First-principles data

Sc2PS in R-3m by r2SCAN+rVV10 → calculated density 3.50 g/cm³, energy relative to competing phases -2 meV/atom, atomisation energy per atom 5.75 eV atom⁻¹, density of states at the Fermi energy 0.36 per eV per atom
rhombohedral HfZrO2Se2 in R3 by HSE06 hybrid DFT → calculated bandgap 3.1 eV
orthorhombic Be2Ru(CN)6 in Immm by r2SCAN+rVV10 → minimum optical vibrational frequency 51 cm^-1, frequency of the highest optical mode at the Γ point (LO–TO splitting included) 2269 cm^-1, summed width of the hyperbolic frequency windows 399 cm^-1, frequency of the softest polar mode 220 cm^-1
cubic AlPO4 in I-43d by r2SCAN+rVV10 → total (electronic + ionic) dielectric constant 4 [expt.: AlPO4 (phase not stated): static permittivity 3 (microwave dielectric ceramic)]
α-ThC2 in C2/c by r2SCAN+rVV10 → calculated density 9.14 g/cm³, energy relative to competing phases -66 meV/atom, atomisation energy per atom 7.66 eV atom⁻¹, density of states at the Fermi energy 0.33 per eV per atom [expt.: density 9 g/cm³ (monoclinic, 298 K), cohesive energy 7.35 eV per atom (monoclinic, atomization energy from thermochemical data at 298 K)]
rhombohedral Li3OF in R-3m by PBEsol, harmonic → minimum PBEsol ω_opt at Γ (< 0 if imaginary) 79 cm^-1, PBEsol maximum zone-center phonon frequency without the nonanalytic term 641 cm^-1, min ω_ph(q) over cell-doubling q (PBEsol, < 0 if imaginary) 47 cm^-1, PBEsol frequency of the most unstable phonon mode (negative, or 0 if no mode is unstable) -55 cm^-1, PBEsol highest phonon frequency ω_max 705 cm^-1
cubic KW2O6 in Fm-3m by DFT (PBEsol) → mean linear thermal expansion coefficient at 300 K (full QHA, PBEsol) 4.0 ×10⁻⁶ K⁻¹, proportion of the expansion from γ > 0 modes offset by γ < 0 modes at 300 K in PBEsol 6 %, PBEsol thermal pressure coefficient between 300 and 1000 K 3.55 MPa/K
cubic Li2Sb in F-43m by r2SCAN meta-GGA → second-highest principal plasma energy divided by the highest 1
stannite Cu2CdGeSe4 in I-42m by r2SCAN+rVV10 → calculated density 5.73 g/cm³, atomisation energy per atom 3.46 eV atom⁻¹ [expt.: density 5.45 g/cm³ (α, stannite type)]
spinel HgCr2O4 by HSE06 hybrid DFT → formation enthalpy -1.8 eV atom⁻¹
KNbTeS in P63mc by r2SCAN meta-GGA → net spin moment 0.0 μB per atom
TlNbTeO5 in Cc by DD-r2SCANH with spin-orbit coupling → lowest direct band-to-band transition energy minus band gap in DD-r2SCANH 0.02 eV
monoclinic Ca2C in C2/m by r2SCAN meta-GGA → calculated bandgap 0.0 eV
tetragonal LiFeSe2 in I-42d by r2SCAN meta-GGA → calculated density 3.98 g/cm³, atomisation energy per atom 3.62 eV atom⁻¹
orthorhombic CaMg2Pt in Cmcm by r2SCAN meta-GGA → net spin moment 0.0 μB per atom
monoclinic Mg2Ga2O5 in C2/m by r2SCAN meta-GGA → electron effective mass m* 0.33 m_e